First-principles data

Q: What does r²SCAN give for ordered Zr0.5Ti0.5Sb0.5As0.5 in No. 187?
A: The unscreened plasma frequency is 2.11 eV, the v_F,rms is 3.09 ×10⁵ m/s, the electrical resistivity times electron MFP is 36.9 ×10⁻¹⁶ Ω m², the lowest Drude plasma frequency is 1.74 eV, the ω_p,max is 2.28 eV and the ρλ along the most favorable axis is 32.1 ×10⁻¹⁶ Ω m².

Task: estimate the r²SCAN result for AgZn5 in No. 38.
Answer: unscreened plasma frequency 7.84 eV, v_F,rms 12.9 ×10⁵ m/s, electrical resistivity times electron MFP 10.9 ×10⁻¹⁶ Ω m², lowest Drude plasma frequency 7.64 eV, ω_p,max 8.14 eV and ρλ along the most favorable axis 10.1 ×10⁻¹⁶ Ω m²